We ran HSE06 (relaxed in HSE06) on an O vacancy in amorphous In-Zn oxide (In:Zn = 5:1) (174-atom sample no. 7) (remark: a learned potential made the glass; not checked against measurements; the RPA puts such levels lower in energy; corrected for the glass's own relaxation) and found that its (+2/0) charge transition level below the conduction band minimum, between the most stable site of each charge state is -0.80 eV. When N_O in amorphous In-Ga oxide (In:Ga = 1:5) (at an O site originally bonded to Ga at 1.89 Å, Ga at 1.93 Å, Ga at 2.06 Å, Ga at 2.28 Å) is calculated with DFT-r2SCAN (remark: a learned potential made the glass; not checked against measurements, and a related check on crystals missed; a single hole may be bound too weakly; one site in one model), the trap depth Ec − Et (0/-) is 1.09 eV and the trap level Et − Ev (0/-) is 0.92 eV.